{"compound": "CoSi2", "space_group": "Fm-3m, no. 225", "system": "suspended (100)-oriented film, 0.71 nm in thickness,, thickness 5 atomic layers, two Si-terminated surfaces, plus an ordered top-side N adlayer, areal density 7.1 at./nm², T = 300 K, I ∥ [011]", "method": "PBEsol on rescaled r²SCAN geometries", "remark": "not checked against measurements", "ballistic conductance per width [G₀/nm]": 5.04, "ballistic conductance per cross-sectional area [×10¹⁵ S/m²]": 0.551, "ratio to the bulk's ballistic conductance per area": 0.685, "ratio to the bulk's conductivity (at the same constant relaxation time)": 0.507, "ratio to the clean film's ballistic conductance (along the same crystal direction)": 0.743}